Simulation summary

When an In1 Pt5 Si1(001) slab (P4/mmm) is calculated with r2SCAN, the surface energy is 1.69 J/m2.

When a Hg1 Na2 Sn1 Te4(041) slab (I4̄) is calculated with r2SCAN+rVV10 (remark: perhaps lowered by a distortion), the surface energy is 0.32 J/m2.

We ran PBEsol on the (211) surface of Ti2AuBe2 (P4/mbm) and found that its surface energy is 2.47 J/m2.

When the (115) surface of La3CoSn7 (Amm2) (no spin) is calculated with r2SCAN+rVV10, the surface energy is 0.98 J/m2.

We ran r2SCAN on a B1 Rh3(021) slab (Pnma) and found that its surface energy is 2.30 J/m2.

We ran r2SCAN+rVV10 on an Ag1 Cu2 P1 Te4(102) slab (I4̄2m) and found that its surface energy is 0.44 J/m2.

When a S4 Se1 Zn5(130) slab (I4̄) is calculated with r2SCAN, the surface energy is 0.70 J/m2.

We ran r2SCAN+U+rVV10 on an O8 Pd1 Sc4(100) slab (Cmmm) (remark: perhaps lowered by a distortion) and found that its surface energy is 0.49 J/m2.

We ran r2SCAN+rVV10 on the (211) surface of Sc6Rh7Al16 (Fm-3m) and found that its surface energy is 1.97 J/m2.

We ran r2SCAN on the (301) surface of BaNb2O6 (Pmma) (remark: may be polar) and found that its surface energy is 0.95 J/m2.

When a Co5 Ga1 Mn4(0001) slab (R3̄m) is calculated with r2SCAN, the surface energy is 2.31 J/m2.

When an As2 Cr1 Cu1 Se6(111̄) slab (C2) is calculated with r2SCAN+rVV10 (remark: perhaps lowered by a distortion), the surface energy is 0.37 J/m2.